DFT results

Se vacancy with added H near the interface of amorphous HfO2 on monolayer WSe2, 1.6 Å from interface 1, on the WSe2 monolayer side
functional: r2SCAN+rVV10
remark: one site in one model; the passivant doesn't stay bonded at the defect; its depth differs with its charge; the same calculation in HSE06 missed its lab check
energy separation from the monolayer WSe2 VBM up to the (+1/0) transition level: 0.36 eV